Simulation summary

A missing nitrogen atom in Li8N2Se (I41md, #109) was studied in DD-RSH-CAM, where its (+3/+2) charge transition level above the VBM equals 0.91 eV, its (+3/+2) charge transition level below the CBM equals 2.83 eV, its (+2/+1) charge transition level above the VBM equals 1.62 eV, its (+2/+1) charge transition level below the CBM equals 2.12 eV, its (+1/0) charge transition level above the VBM equals 3.47 eV and its (+1/0) charge transition level below the CBM equals 0.26 eV.
Within r²SCAN with HSE06 band edges, the sulfur self-interstitial in MgS (R3m, #160) (under the most favorable growth conditions for the defect) is found to have a formation energy (EF = Eg/2) of 1.46 eV.
The (101) surface of YNi2B2 (C2/c) (ending in NiB over Y) was studied in r2SCAN meta-GGA, where its WF equals 3.84 eV.
Within r2SCAN meta-GGA, a random alloy of ZnAl1.25Ga0.75O4 (Fd-3m) is found to have an E_f of -2.56 eV/atom.
Germanium-site aluminum in Ag2CdGeTeSe3 (Cm, #8) was studied in r²SCAN+rVV10 with HSE06 band edges, where its (0/-1) charge transition level above the VBM equals 0.01 eV and its (0/-1) charge transition level below the CBM equals 0.69 eV.
Within r²SCAN+rVV10, La2GeBrCl (P3m1, #156) is found to have a NN La–Cl separation of 2.93 Å, a NN La–Ge separation of 3.05 Å and a NN La–Br separation of 3.11 Å.
A (10-1) slab of MgVN2 (P2/c, #13) (MgVN2 termination above MgVN2, from the bulk band edges) was studied in r2SCAN meta-GGA, where its E_vac − E_CBM equals 3.19 eV.
Within HSE06 hybrid DFT, a (010) slab of Ba2P7Cl (P21/m, #11) (half a plane of P termination above P, Ba2P3Cl, P, 2 P and P, from the bulk band edges) is found to have a valence band maximum below the vacuum level of 5.10 eV.
Within r²SCAN+rVV10, BaSn3As3 (R-3, #148) is found to have an energy of exfoliation of 46.0 meV Å⁻², an E_exf of 139 meV atom⁻¹, an E_exf (lower-energy stacking) of 67.3 meV Å⁻², a single-layer electronic density of states at the Fermi energy of 0.49 per eV per atom and a monolayer work function of 4.93 eV.
Molybdenum on the selenium site in 3R-MoSe2 (R3m, #160) (3a site at (0, 0, 0.42)) was studied in r²SCAN+rVV10 with HSE06 band edges, where its no. of unpaired e⁻ (charge +1) equals 1, its no. of unpaired e⁻ (charge 0) equals 2 and its no. of unpaired e⁻ (charge -1) equals 3.
Within r²SCAN with HSE06 band edges, Ag vacancy in Ag3Sn2Ge3P6 (I-43m) is found to have a (0/-1) charge transition level above the VBM of 0.02 eV and a (0/-1) charge transition level below the CBM of 0.48 eV.
Within HSE06 hybrid DFT, nitrogen-site silicon in Y2(CN2)3 (C2/m, #12) (on the 4i (0.31, 0, 0.67) site) (remark: further charges may be stable) is found to have a (+3/+2) charge transition level above the VBM of 1.79 eV, a (+3/+2) charge transition level below the CBM of 1.78 eV, a (+2/+1) charge transition level above the VBM of 1.89 eV, a (+2/+1) charge transition level below the CBM of 1.68 eV, a (+1/-1) charge transition level above the VBM of 2.34 eV and a (+1/-1) charge transition level below the CBM of 1.22 eV.
The selenium self-interstitial in W7MoSe16 (P-6m2, #187) (under the most favorable growth conditions for the defect) was studied in r²SCAN+rVV10 with HSE06 band edges (remark: further charges may be stable), where its defect formation energy of the 0 charge state for EF at the valence band edge equals 3.77 eV, its defect formation energy of the -1 charge state for EF at the valence band edge equals 5.18 eV and its defect formation energy of the -2 charge state for EF at the valence band edge equals 6.33 eV.
A random alloy of Cu2CdGeTe2.5Se1.5 (I-42m) was studied in HSE06 hybrid DFT, where its calculated band gap equals 0.72 eV.
A (010) slab of GeSe2 (Fdd2, #43) (half a plane of Se termination above Ge and, on the other side, half a plane of Se termination above Se and Ge) was studied in r²SCAN+rVV10, where its average surface energy equals 0.43 J/m2, its ESS − EV (filled surface states) equals 0.49 eV and its half the trace of the mean surface stress tensor (tensile positive) equals 0.3 N/m.
Within r2SCAN meta-GGA, the (001) surface of Ca5(AsO4)3F (P-1) (ending in CaF over As, from the bulk band edges) is found to have an E_vac − E_CBM of 1.51 eV.